DFT results

Task: estimate the r²SCAN result for the (100) surface of V2Se3 in P-1 (12.3 Å film) (remark: not the ground state).
Answer: electron work function 4.86 eV

Task: estimate the TM result for TaCo2P2 in P-3m1.
Answer: density of electronic states g(E) within roughly 0.4 eV on either side of the Fermi level 0.561 states/eV per atom

Q: What does N12 give for a sheet of TaSn3S4Se4 in Pm (2 layers) (remark: doubtful)?
A: The density of electronic states g(E) within roughly 0.2 eV on either side of the Fermi level is 0.238 states/eV per atom.

Task: estimate the r²SCAN result for BaPd2GaSb(100) in P4/nmm, no. 129 (4.6 Å slab).
Answer: surface energy γ 0.70 J m⁻²

Task: estimate the r²SCAN result for cubic dicalcium stannide(111) (8.6 Å slab).
Answer: mean nearest-neighbor separation 3.246 Å, distance between the top and bottom atomic planes of the slab 6.367 Å and minimum distance between any two atoms 3.226 Å

Task: estimate the PBEsol result for Sc substituting for Ta in TiTaMo2 in P4/mmm (1 in 8).
Answer: ΔE_sub 1.35 eV

Q: What does r²SCAN give for Mg5Rh6Bi(010) in Cmmm, no. 65 (13.2 Å slab)?
A: The surface energy γ is 1.79 J m⁻².

Task: estimate the r²SCAN result for an Al_B center in Sc2Ni6B in Fm-3m, no. 225 (1 in every 4 substituted).
Answer: ΔE_sub 1.36 eV